Calculated properties

| formula | space group | theory | result |
|---|---|---|---|
| La4YSn3 | I4/mcm | r2SCAN meta-GGA | nearest neighbours (Y–Sn) 3.19 Å; nearest neighbours (Sn–Sn) 3.20 Å; nearest neighbours (La–Sn) 3.37 Å |
| BaCaIr2N2 | P-4m2 | r2SCAN meta-GGA | nearest neighbours (Ir–N) 1.88 Å; nearest neighbours (Ca–N) 2.54 Å; nearest neighbours (Ba–N) 2.92 Å |
| MgPd3Au2 | P-62m | r2SCAN meta-GGA | nearest neighbours (Pd–Au) 2.81 Å; nearest neighbours (Mg–Pd) 2.83 Å |
| astatine monoiodide (AtI) | Cmcm | r²SCAN+rVV10 | nearest neighbours (At–I) 3.00 Å |
| Sr2PtCu3Sn4 | P-4m2 | r2SCAN meta-GGA | nearest neighbours (Cu–Sn) 2.60 Å; nearest neighbours (Pt–Sn) 2.65 Å; nearest neighbours (Sr–Pt) 3.45 Å |
| Ag4ICl3 | I-42m | r²SCAN+rVV10 | nearest neighbours (Ag–Cl) 2.58 Å; nearest neighbours (Ag–I) 2.80 Å |
| Hf2MoIr | Fm-3m | r2SCAN meta-GGA | nearest neighbours (Hf–Ir) 2.83 Å; nearest neighbours (Hf–Mo) 2.83 Å |
| Ra2CuWO6 | I4/mmm | r2SCAN meta-GGA | nearest neighbours (W–O) 1.91 Å; nearest neighbours (Cu–O) 2.00 Å; nearest neighbours (Ra–O) 2.82 Å |